Simulation summary

Crystal  Symmetry  Case  Theory  Remark  Result
SrTiPt2Ga  I-4m2  -1.5% biaxial strain in the (001) plane  r2SCAN meta-GGA  without LO-TO splitting  highest zone-center phonon 249 cm-1
scheelite-type HfSiO4  -  -  HSE06 hybrid DFT  -  computed smallest direct gap 6.806 eV
orthorhombic Zr2VCrGe2  Immm  -  r2SCAN meta-GGA  doubtful: the cells may be in different spin or electronic states, so their differences needn't come from the stated change  density 6.930 g/cm³; mean distance to the nearest neighbour 2.675 Å; mean distance from V to its 8 nearest neighbours 2.667 Å; mean distance from Cr to its 8 nearest neighbours 2.646 Å
tetragonal KCoO2  P4/nmm  +2% biaxial strain in the (001) plane  DFT (PBEsol)  not the ground state  largest spin moment on one atom 2.659 μB; energy relative to the unstrained cell 6.236 meV/atom; mean in-plane stress, positive in tension 3.459 GPa
orthorhombic MgAgZn  Imma  -  SCAN  -  formation energy -0.22 eV/atom
trigonal Cs2PuBr6  P-3m1  -  PBEsol+U  -  computed band gap 1.12 eV
RbCaSbI6  P312  +0.75% biaxial strain in the (0001) plane  r2SCAN meta-GGA  -  volume 48.8 Å³/atom
tetragonal Li2BeSnS4  I-4  -  rMGGAC  -  computed band gap 3.58 eV